Calculated properties

cyclo[CH(CH3)CH2CH2CH2CH2]* + * → cyclo[C(CH3)CH2CH2CH2CH2]* + H* over Rh(111); RPBE//rev-vdW-DF2 (remark: the reactant is unbound in this method, so this means little); activation barrier from the adsorbed reactant: 1.19 eV
reaction Al(EtCp)(CH3)2* → Al(EtCp)(CH3)* + CH3* on Al-terminated RuAl(100); r2SCAN+rVV10//rev-vdW-DF2 (remark: the same calculation in rev-vdW-DF2 missed its lab check); activation barrier from the adsorbed reactant: 0.95 eV; energy of the transition state relative to the gas-phase reactant: -0.79 eV
elementary step CH2C* + * → CH2* + C* on Ru(10-15); r2SCAN+rVV10//rev-vdW-DF2 (remark: the same calculation in rev-vdW-DF2 missed its lab check); activation barrier from the adsorbed reactant: 1.30 eV
decomposition of adsorbed cyclo[C(CH3)(SiCl3)CHCHCHCH] to adsorbed cyclo[C(CH3)(SiCl2)CHCHCHCH] and adsorbed Cl on Si-terminated PtSi(011) (cell axes b < a < c); rev-vdW-DF2 (remark: this method missed its lab check); activation barrier from the adsorbed reactant: 1.29 eV; energy of the transition state relative to the gas-phase reactant: -0.53 eV